Relaxed structures from a DFT study of MoBr4 adsorbed on Si-terminated Mo3Si(110) precovered with 7.4 Cl per nm²

They can include metastable forms and reference structures, such as a clean host or a free molecule. Learned potentials proposed many of the starting structures, and made any amorphous part.

A slab (Br4Cl10Mo49Si24, net moment 1.7 μB), relaxed in rev-vdW-DF2 with the first 32 atoms held:
87
Lattice="11.9807 0 0 -3.9936 11.2955 0 0 0 27.5" pbc="T T F"
Si 5.99 0 6
Si 9.984 1.412 6
Si 1.997 2.824 6
Si 5.99 4.236 6
Si -1.997 5.648 6
Si 1.997 7.06 6
Si 5.99 8.472 6
Si -1.997 9.884 6
Mo 0.499 0.706 6.865
Mo 3.494 0.706 6.865
Mo -0.499 3.53 6.865
Mo 8.486 3.53 6.865
Mo 4.493 6.354 6.865
Mo 7.488 6.354 6.865
Mo 0.499 9.178 6.865
Mo 3.494 9.178 6.865
Mo 7.987 0.706 7.729
Mo 5.99 2.118 7.729
Mo 3.994 3.53 7.729
Mo 1.997 4.942 7.729
Mo 0 6.354 7.729
Mo -1.997 7.766 7.729
Mo 7.987 9.178 7.729
Mo 5.99 10.589 7.729
Mo 1.498 2.118 8.594
Mo 10.483 2.118 8.594
Mo 6.489 4.942 8.594
Mo 9.485 4.942 8.594
Mo 2.496 7.766 8.594
Mo 5.491 7.766 8.594
Mo -1.498 10.589 8.594
Mo 1.498 10.589 8.594
Si 0.005 0.002 9.418
Si 4.009 1.407 9.418
Si 7.989 2.825 9.442
Si 3.996 5.639 9.42
Si 7.991 7.081 9.415
Si -0.01 8.465 9.443
Si 0.008 4.239 9.452
Si 3.985 9.892 9.46
Mo 9.415 0.632 10.343
Mo 5.446 3.423 10.329
Mo 2.553 3.607 10.318
Mo 1.457 6.311 10.329
Mo -1.452 6.396 10.327
Mo 6.512 9.291 10.317
Mo 6.58 0.786 10.358
Mo -2.54 9.098 10.379
Mo 2.007 0.714 11.106
Mo -0.009 2.111 11.106
Mo 8.009 4.947 11.141
Mo 5.988 6.362 11.05
Mo 0.003 10.584 11.08
Mo 9.98 3.521 11.152
Mo 3.982 7.772 11.155
Mo 2.003 9.169 11.167
Mo 3.586 5.118 12.016
Mo 8.374 7.541 12.015
Mo 7.584 10.782 12.026
Mo 4.316 1.94 12.067
Mo 0.418 4.868 12.064
Mo -0.378 7.832 12.066
Mo 7.626 2.305 12.218
Mo 4.412 10.489 12.282
Si 5.985 4.275 12.631
Si 2.011 2.846 12.695
Si 5.985 8.484 12.656
Si -1.915 9.899 12.741
Si 1.99 11.281 12.679
Si 10.015 1.397 12.779
Si -1.945 5.664 12.855
Si 1.983 7.014 12.865
Cl -3.308 10.694 14.327
Cl 4.814 0.831 14.364
Cl 4.833 4.829 14.402
Cl 7.171 7.76 14.353
Cl -0.746 8.802 14.394
Cl 1.101 3.794 14.453
Cl 7.499 2.506 14.657
Cl 9.761 5.37 14.918
Cl 2.311 7.345 14.921
Br 4.361 10.353 14.903
Cl 10.516 1.769 14.957
Mo 8.607 1.194 16.468
Br 6.512 0.619 17.539
Br 8.921 3.265 17.71
Br 6.164 11.184 17.801

A slab (Br4Cl10Mo49Si24), relaxed in rev-vdW-DF2 with the first 32 atoms held:
87
Lattice="11.9807 0 0 -3.9936 11.2955 0 0 0 27.5" pbc="T T F"
Si 5.99 0 6
Si 9.984 1.412 6
Si 1.997 2.824 6
Si 5.99 4.236 6
Si -1.997 5.648 6
Si 1.997 7.06 6
Si 5.99 8.472 6
Si -1.997 9.884 6
Mo 0.499 0.706 6.865
Mo 3.494 0.706 6.865
Mo -0.499 3.53 6.865
Mo 8.486 3.53 6.865
Mo 4.493 6.354 6.865
Mo 7.488 6.354 6.865
Mo 0.499 9.178 6.865
Mo 3.494 9.178 6.865
Mo 7.987 0.706 7.729
Mo 5.99 2.118 7.729
Mo 3.994 3.53 7.729
Mo 1.997 4.942 7.729
Mo 0 6.354 7.729
Mo -1.997 7.766 7.729
Mo 7.987 9.178 7.729
Mo 5.99 10.589 7.729
Mo 1.498 2.118 8.594
Mo 10.483 2.118 8.594
Mo 6.489 4.942 8.594
Mo 9.485 4.942 8.594
Mo 2.496 7.766 8.594
Mo 5.491 7.766 8.594
Mo -1.498 10.589 8.594
Mo 1.498 10.589 8.594
Si 0.002 -0.001 9.444
Si 4.019 1.419 9.379
Si 7.973 2.784 9.421
Si 3.987 5.634 9.406
Si 8.018 7.091 9.434
Si -0.015 8.463 9.407
Si 3.983 9.9 9.408
Si -0.022 4.233 9.468
Mo 5.418 3.442 10.322
Mo 2.533 3.612 10.31
Mo 1.414 6.283 10.332
Mo 9.454 0.604 10.392
Mo 6.538 0.791 10.407
Mo -1.453 6.465 10.401
Mo -2.532 9.135 10.432
Mo 6.54 9.224 10.37
Mo 7.961 4.953 11.045
Mo 2.062 0.763 11.055
Mo 9.963 3.492 11.111
Mo 5.979 6.373 11.063
Mo 3.954 7.738 11.053
Mo 1.984 9.126 11.091
Mo 0.057 10.603 11.075
Mo 0.023 2.124 11.193
Mo 4.408 1.883 12.132
Mo 3.532 5.076 12.14
Mo 4.395 10.372 12.098
Mo 7.748 10.592 12.106
Mo 7.611 2.458 12.188
Mo 0.448 4.807 12.245
Mo 8.257 7.733 12.178
Mo -0.369 8.015 12.181
Si 5.996 4.318 12.591
Si 9.956 5.537 12.612
Si 9.752 1.337 12.75
Si 2.123 2.895 12.693
Si 1.973 6.996 12.724
Si 5.712 8.261 12.793
Si -1.695 10.242 12.833
Si 1.956 11.08 12.78
Cl -0.264 1.309 13.763
Cl 7.972 9.212 14.131
Cl 8.715 6.119 14.273
Cl 4.679 1.791 14.413
Mo 2.142 4.872 14.396
Cl 5.065 11.201 14.372
Cl -0.609 7.948 14.489
Cl 7.728 2.721 14.574
Br 4.823 4.949 14.628
Cl 1.985 10.313 14.728
Br -0.359 4.589 14.764
Cl 5.197 8.093 14.827
Cl -1.576 10.92 14.812
Br 2.164 6.745 16.051
Br 2.32 3.12 16.197

A slab (Br4Cl10Mo49Si24, net moment 1.7 μB), relaxed in rev-vdW-DF2 with the first 32 atoms held:
87
Lattice="11.9807 0 0 -3.9936 11.2955 0 0 0 27.5" pbc="T T F"
Si 5.99 0 6
Si 9.984 1.412 6
Si 1.997 2.824 6
Si 5.99 4.236 6
Si -1.997 5.648 6
Si 1.997 7.06 6
Si 5.99 8.472 6
Si -1.997 9.884 6
Mo 0.499 0.706 6.865
Mo 3.494 0.706 6.865
Mo -0.499 3.53 6.865
Mo 8.486 3.53 6.865
Mo 4.493 6.354 6.865
Mo 7.488 6.354 6.865
Mo 0.499 9.178 6.865
Mo 3.494 9.178 6.865
Mo 7.987 0.706 7.729
Mo 5.99 2.118 7.729
Mo 3.994 3.53 7.729
Mo 1.997 4.942 7.729
Mo 0 6.354 7.729
Mo -1.997 7.766 7.729
Mo 7.987 9.178 7.729
Mo 5.99 10.589 7.729
Mo 1.498 2.118 8.594
Mo 10.483 2.118 8.594
Mo 6.489 4.942 8.594
Mo 9.485 4.942 8.594
Mo 2.496 7.766 8.594
Mo 5.491 7.766 8.594
Mo -1.498 10.589 8.594
Mo 1.498 10.589 8.594
Si 11.956 0.009 9.408
Si 3.988 1.411 9.429
Si 0.009 4.242 9.425
Si 3.985 5.649 9.421
Si 7.999 7.07 9.437
Si 3.996 9.887 9.433
Si 7.995 2.82 9.46
Si 0.01 8.455 9.454
Mo 9.393 0.637 10.349
Mo 6.553 0.789 10.338
Mo 5.466 3.424 10.317
Mo -1.456 6.396 10.341
Mo -2.522 9.106 10.314
Mo 6.542 9.273 10.312
Mo 2.546 3.641 10.355
Mo 1.441 6.261 10.377
Mo 1.986 0.665 11.076
Mo 0.005 2.133 11.079
Mo 6.005 6.351 11.058
Mo 3.998 7.773 11.141
Mo 2.012 9.212 11.112
Mo -0.004 10.584 11.135
Mo 9.984 3.55 11.177
Mo 8.001 4.941 11.152
Mo 4.406 1.955 12.024
Mo 8.455 7.667 12.046
Mo 7.654 10.751 12.007
Mo 3.638 5.189 12.078
Mo -0.469 7.875 12.069
Mo 0.35 4.695 12.188
Mo 4.354 10.403 12.204
Mo 7.574 2.218 12.288
Si 1.966 2.74 12.633
Si 6.022 8.465 12.636
Si 9.988 1.414 12.67
Si 6.015 4.233 12.662
Si 2.013 7.068 12.702
Si 5.963 0.025 12.764
Si -2.018 9.835 12.847
Si 9.949 5.695 12.871
Cl 11.173 0.647 14.343
Cl 3.131 2.198 14.354
Cl 4.859 4.956 14.387
Cl 0.825 7.77 14.387
Cl 7.098 7.872 14.418
Cl 0.575 4.482 14.54
Cl 7.632 2.298 14.762
Br 4.433 10.109 14.789
Cl 9.453 5.401 14.894
Cl -1.885 10.119 14.934
Cl 1.377 11.122 14.936
Mo 7.231 0.516 16.456
Br 9.31 1.11 17.535
Br 5.661 1.995 17.569
Br 2.783 9.872 17.866

A slab (Br4Cl10Mo49Si24), relaxed in rev-vdW-DF2 with the first 32 atoms held:
87
Lattice="11.9807 0 0 -3.9936 11.2955 0 0 0 27.5" pbc="T T F"
Si 5.99 0 6
Si 9.984 1.412 6
Si 1.997 2.824 6
Si 5.99 4.236 6
Si -1.997 5.648 6
Si 1.997 7.06 6
Si 5.99 8.472 6
Si -1.997 9.884 6
Mo 0.499 0.706 6.865
Mo 3.494 0.706 6.865
Mo -0.499 3.53 6.865
Mo 8.486 3.53 6.865
Mo 4.493 6.354 6.865
Mo 7.488 6.354 6.865
Mo 0.499 9.178 6.865
Mo 3.494 9.178 6.865
Mo 7.987 0.706 7.729
Mo 5.99 2.118 7.729
Mo 3.994 3.53 7.729
Mo 1.997 4.942 7.729
Mo 0 6.354 7.729
Mo -1.997 7.766 7.729
Mo 7.987 9.178 7.729
Mo 5.99 10.589 7.729
Mo 1.498 2.118 8.594
Mo 10.483 2.118 8.594
Mo 6.489 4.942 8.594
Mo 9.485 4.942 8.594
Mo 2.496 7.766 8.594
Mo 5.491 7.766 8.594
Mo -1.498 10.589 8.594
Mo 1.498 10.589 8.594
Si 4.012 1.418 9.404
Si 7.991 2.804 9.41
Si 3.978 5.632 9.418
Si 7.998 7.083 9.433
Si -0.008 8.455 9.408
Si 3.991 9.892 9.421
Si 7.971 11.263 9.434
Si -0.003 4.282 9.46
Mo 5.411 3.447 10.318
Mo 2.515 3.616 10.323
Mo 9.444 0.6 10.39
Mo 6.589 0.797 10.368
Mo 1.452 6.304 10.397
Mo -1.456 6.458 10.386
Mo -2.561 9.12 10.425
Mo 6.52 9.231 10.435
Mo 0.024 2.126 11.045
Mo 0.03 10.586 11.042
Mo 2.019 0.721 11.07
Mo 9.985 3.517 11.093
Mo 7.964 4.94 11.056
Mo 5.959 6.341 11.07
Mo 3.941 7.731 11.082
Mo 1.994 9.148 11.106
Mo 4.376 1.965 12.046
Mo 8.252 7.662 12.131
Mo -0.401 7.979 12.143
Mo 7.697 10.677 12.136
Mo 7.709 2.427 12.185
Mo 3.494 5.027 12.193
Mo 4.359 10.37 12.172
Mo 0.486 4.794 12.289
Si 6.006 4.256 12.607
Si 9.989 5.551 12.626
Si 1.982 11.227 12.617
Si 10.054 1.496 12.653
Si 2.004 2.737 12.688
Si 5.692 8.18 12.841
Si -1.721 10.16 12.799
Si 2.047 7.018 12.92
Cl 7.967 9.163 14.056
Cl 5.185 0.977 14.316
Cl 8.661 5.994 14.259
Cl 11.18 0.999 14.383
Cl -0.786 7.744 14.443
Cl 7.959 2.621 14.544
Mo 2.217 4.5 14.483
Cl 2.264 8.389 14.523
Cl 4.447 10.695 14.482
Br 4.925 4.497 14.732
Br -0.289 4.458 14.806
Cl -1.551 10.764 14.788
Cl 5.482 7.666 14.859
Br 2.35 2.503 16.006
Br 2.384 5.911 16.513

A slab (Br4Cl10Mo49Si24, net moment 1.6 μB), relaxed in rev-vdW-DF2 with the first 32 atoms held:
87
Lattice="11.9807 0 0 -3.9936 11.2955 0 0 0 27.5" pbc="T T F"
Si 5.99 0 6
Si 9.984 1.412 6
Si 1.997 2.824 6
Si 5.99 4.236 6
Si -1.997 5.648 6
Si 1.997 7.06 6
Si 5.99 8.472 6
Si -1.997 9.884 6
Mo 0.499 0.706 6.865
Mo 3.494 0.706 6.865
Mo -0.499 3.53 6.865
Mo 8.486 3.53 6.865
Mo 4.493 6.354 6.865
Mo 7.488 6.354 6.865
Mo 0.499 9.178 6.865
Mo 3.494 9.178 6.865
Mo 7.987 0.706 7.729
Mo 5.99 2.118 7.729
Mo 3.994 3.53 7.729
Mo 1.997 4.942 7.729
Mo 0 6.354 7.729
Mo -1.997 7.766 7.729
Mo 7.987 9.178 7.729
Mo 5.99 10.589 7.729
Mo 1.498 2.118 8.594
Mo 10.483 2.118 8.594
Mo 6.489 4.942 8.594
Mo 9.485 4.942 8.594
Mo 2.496 7.766 8.594
Mo 5.491 7.766 8.594
Mo -1.498 10.589 8.594
Mo 1.498 10.589 8.594
Si 0.008 0.003 9.414
Si 4.002 1.413 9.419
Si 4.004 5.633 9.412
Si 7.996 7.082 9.416
Si 7.987 2.838 9.451
Si 0.011 4.235 9.455
Si -0.013 8.476 9.451
Si 3.994 9.895 9.457
Mo 9.414 0.641 10.337
Mo 6.555 0.795 10.313
Mo 2.567 3.609 10.332
Mo 1.455 6.309 10.323
Mo -1.455 6.397 10.327
Mo 6.52 9.293 10.312
Mo 5.443 3.404 10.36
Mo -2.531 9.11 10.387
Mo 5.993 6.364 11.041
Mo 2.012 0.722 11.112
Mo -0.026 2.11 11.1
Mo 8.009 4.943 11.146
Mo 3.98 7.769 11.141
Mo 2.01 9.173 11.142
Mo 0.027 10.617 11.118
Mo 9.974 3.523 11.159
Mo 3.602 5.163 12.013
Mo 8.38 7.542 12.012
Mo 7.584 10.798 12.022
Mo 0.412 4.895 12.058
Mo -0.379 7.839 12.06
Mo 4.317 1.856 12.223
Mo 7.582 2.264 12.24
Mo 4.433 10.486 12.256
Si 6.057 0.026 12.636
Si 1.942 2.828 12.649
Si 6.003 4.284 12.633
Si 5.988 8.476 12.64
Si 9.99 1.397 12.785
Si -1.924 9.918 12.753
Si -1.947 5.675 12.866
Si 1.972 7.036 12.863
Cl 4.832 4.972 14.339
Cl 7.181 7.768 14.34
Cl -3.339 10.716 14.324
Cl 1.168 3.752 14.436
Cl -0.738 8.879 14.384
Cl 4.109 1.762 14.582
Cl 7.389 2.409 14.683
Cl 9.752 5.357 14.925
Cl 2.29 7.358 14.922
Br 4.41 10.298 14.887
Cl 10.459 1.785 14.972
Mo 8.542 1.133 16.464
Br 6.428 0.496 17.443
Br 8.8 3.196 17.731
Br 6.11 11.153 17.816

A slab (Br4Cl10Mo49Si24, net moment 1.7 μB), relaxed in rev-vdW-DF2 with the first 32 atoms held:
87
Lattice="11.9807 0 0 -3.9936 11.2955 0 0 0 27.5" pbc="T T F"
Si 5.99 0 6
Si 9.984 1.412 6
Si 1.997 2.824 6
Si 5.99 4.236 6
Si -1.997 5.648 6
Si 1.997 7.06 6
Si 5.99 8.472 6
Si -1.997 9.884 6
Mo 0.499 0.706 6.865
Mo 3.494 0.706 6.865
Mo -0.499 3.53 6.865
Mo 8.486 3.53 6.865
Mo 4.493 6.354 6.865
Mo 7.488 6.354 6.865
Mo 0.499 9.178 6.865
Mo 3.494 9.178 6.865
Mo 7.987 0.706 7.729
Mo 5.99 2.118 7.729
Mo 3.994 3.53 7.729
Mo 1.997 4.942 7.729
Mo 0 6.354 7.729
Mo -1.997 7.766 7.729
Mo 7.987 9.178 7.729
Mo 5.99 10.589 7.729
Mo 1.498 2.118 8.594
Mo 10.483 2.118 8.594
Mo 6.489 4.942 8.594
Mo 9.485 4.942 8.594
Mo 2.496 7.766 8.594
Mo 5.491 7.766 8.594
Mo -1.498 10.589 8.594
Mo 1.498 10.589 8.594
Si 3.988 1.417 9.433
Si 7.968 2.838 9.431
Si 0.021 4.221 9.426
Si 3.997 5.643 9.425
Si 7.985 7.072 9.419
Si -3.988 11.286 9.417
Si -0.007 8.463 9.455
Si 4.004 9.896 9.45
Mo 9.437 0.643 10.33
Mo 6.533 0.787 10.322
Mo 1.451 6.266 10.329
Mo -1.452 6.42 10.333
Mo -2.529 9.098 10.326
Mo 6.524 9.26 10.32
Mo 5.391 3.436 10.379
Mo 2.597 3.623 10.376
Mo 2.006 0.709 11.117
Mo -0.035 2.092 11.087
Mo 9.986 3.532 11.128
Mo 8.024 4.965 11.083
Mo 5.986 6.35 11.105
Mo 1.996 9.184 11.08
Mo 3.995 7.77 11.152
Mo 0.004 10.594 11.175
Mo 7.63 2.244 12.017
Mo 0.338 4.788 12.016
Mo 8.403 7.589 12.037
Mo 7.568 10.773 12.033
Mo -0.468 7.871 12.124
Mo 4.46 10.476 12.122
Mo 3.703 5.209 12.235
Mo 4.32 1.87 12.26
Si 1.933 2.796 12.646
Si 6.064 4.269 12.649
Si 1.989 7.095 12.651
Si 6 8.539 12.709
Si -2.012 9.811 12.722
Si 2.031 11.287 12.687
Si 9.961 1.385 12.854
Si -1.986 5.676 12.856
Cl 7.049 3.371 14.347
Cl 0.946 3.74 14.335
Cl 7.156 7.692 14.381
Cl -3.237 10.67 14.363
Cl 0.891 7.523 14.458
Cl 3.154 10.673 14.467
Cl 3.802 5.339 14.594
Cl 4.134 1.938 14.7
Cl 10.149 1.683 14.936
Cl 9.815 5.4 14.941
Br -0.215 10.152 16.195
Mo 4.14 1.002 17.195
Br 6.38 1.813 17.383
Br 2.305 2.517 17.464
Br 4.026 0.167 19.459

A slab (Cl10Mo48Si24), relaxed in rev-vdW-DF2 with the first 32 atoms held:
82
Lattice="11.9807 0 0 -3.9936 11.2955 0 0 0 27.5" pbc="T T F"
Si 5.99 0 6
Si 9.984 1.412 6
Si 1.997 2.824 6
Si 5.99 4.236 6
Si -1.997 5.648 6
Si 1.997 7.06 6
Si 5.99 8.472 6
Si -1.997 9.884 6
Mo 0.499 0.706 6.865
Mo 3.494 0.706 6.865
Mo -0.499 3.53 6.865
Mo 8.486 3.53 6.865
Mo 4.493 6.354 6.865
Mo 7.488 6.354 6.865
Mo 0.499 9.178 6.865
Mo 3.494 9.178 6.865
Mo 7.987 0.706 7.729
Mo 5.99 2.118 7.729
Mo 3.994 3.53 7.729
Mo 1.997 4.942 7.729
Mo 0 6.354 7.729
Mo -1.997 7.766 7.729
Mo 7.987 9.178 7.729
Mo 5.99 10.589 7.729
Mo 1.498 2.118 8.594
Mo 10.483 2.118 8.594
Mo 6.489 4.942 8.594
Mo 9.485 4.942 8.594
Mo 2.496 7.766 8.594
Mo 5.491 7.766 8.594
Mo -1.498 10.589 8.594
Mo 1.498 10.589 8.594
Si 11.958 0.004 9.418
Si 3.993 1.409 9.438
Si 7.987 2.825 9.444
Si 0.01 4.238 9.426
Si 3.989 5.645 9.425
Si 8.004 7.069 9.432
Si -0.002 8.453 9.437
Si 3.989 9.897 9.42
Mo 9.405 0.646 10.34
Mo 5.458 3.424 10.347
Mo -1.456 6.399 10.338
Mo -2.53 9.106 10.318
Mo 6.535 9.263 10.308
Mo 6.549 0.815 10.373
Mo 2.549 3.634 10.359
Mo 1.438 6.251 10.367
Mo 1.98 0.663 11.087
Mo 0.003 2.128 11.095
Mo 8.001 4.954 11.142
Mo 6.006 6.376 11.056
Mo 3.999 7.772 11.131
Mo 1.988 9.18 11.06
Mo -0.02 10.569 11.144
Mo 9.99 3.555 11.175
Mo 7.612 10.714 12.022
Mo 4.403 1.901 12.077
Mo 3.619 5.187 12.076
Mo 8.43 7.683 12.051
Mo -0.474 7.884 12.062
Mo 4.378 10.379 12.073
Mo 0.362 4.703 12.193
Mo 7.64 2.364 12.263
Si 1.969 2.739 12.642
Si 9.998 1.413 12.674
Si 6.019 4.307 12.658
Si 2.002 7.076 12.689
Si 6.012 8.528 12.702
Si 1.977 11.274 12.701
Si 9.953 5.713 12.86
Si -2.049 9.832 12.855
Cl 10.951 0.554 14.426
Cl 3.169 2.181 14.36
Cl 4.847 4.951 14.384
Cl 0.806 7.814 14.373
Cl 3.247 10.511 14.377
Cl 7.038 7.841 14.486
Cl 7.612 2.44 14.626
Cl 0.593 4.501 14.552
Cl 9.49 5.468 14.891
Cl -1.781 10.179 14.921
